Simulation summary

With r2SCAN, we obtain for Zr2TiN2 in C2/m a formation energy of -1.6 eV atom⁻¹.
With r2SCAN, we obtain for orthorhombic Y<sub>4</sub>AgSe<sub>3</sub> in Cmmm a K<sub>0</sub> of 74 GPa.
Calculations on hexagonal ZrPdAl in P-62m with r2SCAN yield a Bader volume averaged over Zr sites of 14.5 Å3, a Bader volume averaged over Pd sites of 27.1 Å3 and a Bader volume averaged over Al sites of 11.5 Å3.
With r2SCAN, we obtain for MgGa3 in I4/mmm a Ga 4s orbital occupancy per atom of 1.3, an occupied Ga 4s band center relative to the Fermi level of -5.62 eV, a Ga 4p orbital occupancy per atom of 2.2 and an occupied Ga 4p band center relative to the Fermi level of -3.92 eV.
Calculations on orthorhombic W<sub>4</sub>BeB<sub>3</sub> in Pmm2 with r2SCAN yield a Bader volume averaged over W sites of 13.9 Å3, a Bader volume averaged over Be sites of 1.9 Å3 and a Bader volume averaged over B sites of 9.0 Å3.
With r2SCAN, we obtain for Ba4ZnSi3 in Pmm2 a real dielectric function ε<sub>1</sub>(633 nm) of 5.6 and an imaginary relative permittivity (2nk) at 633 nm of 12.
Calculations on monoclinic KTlAgBr<sub>6</sub> in C2 with HSE06 yield a calculated bandgap energy of 1.1 eV.
With r2SCAN+rVV10 shifted to the HSE06 gap, we obtain for Na3InSb2 in P21/c a refractive index in the long-wavelength limit of 3.34, an ε<sub>∞</sub> of 11.2, an optical constant n at 589 nm of 3.78, a birefringence in the long-wavelength limit of 0.107, a birefringence at 589 nm of 0.276 and an E<sub>onset</sub> (direct absorption, α = 1/μm) of 1.12 eV.